Crystal, Case, Method, Remark, Result
amorphous InGaZnO4 with 6.9 OH per nm², "surface In atom (bonded to 4 O, and to F of the adsorbate; 1.4 Å below the adsorbate-free surface's top heavy atom) beside intact adsorbed SiF4, coverage 0.86 per nm²", PBEsol ΔSCF on r2SCAN+rVV10 geometries, "its lab check passed, but had no case like this; one small patch, and a learned potential made the glass; the surface is metastable, as it has a lower form; a bond of the surface opens", In 3d5/2 binding energy shift relative to the substrate peak 1.05 eV
"Ca and Ti co-doped wurtzite GaN (4.17% and 4.17% of cation sites, respectively)", "stress-free, one quasi-random Ga44Ca2Ti2N48 cell, uniform polarization reversal through the layered hexagonal structure", HSE06 on r2SCAN+rVV10 geometries, not checked against measurements, ferroelectric switching barrier 426.2 meV per formula unit
surface reaction CH2CHCHCO* + O* ⟶ CHCHCHCO* + OH* on the Ru(0001) slab, -, harmonic transition-state theory on RPBE//rev-vdW-DF2, -, "log10 of the forward rate constant in s⁻¹ at 200 °C, per site at unit coverages -3.8; log10 of the forward rate constant in s⁻¹ at 300 °C, per site at unit coverages -0.8; log10 of the forward rate constant in s⁻¹ at 400 °C, per site at unit coverages 1.3; log10 of the reverse rate coefficient in s⁻¹ per surface site at 300 °C, for unit coverages of the reacting species 2.3"
"Ba-substituted Pbca ZrO2 (antipolar orthorhombic), Ba/(all cations) = 3.12%, compensating O vacancy site fraction = 1.56%", "clamped to the polar phase's (001) plane at +1% biaxial strain, in its own lowest orientation, one quasi-random Zr31BaO63 cell", r2SCAN+rVV10, -, "V per cation 34.22 Å3; average in-plane stress (positive = tensile, negative = compressive) 2.1 GPa"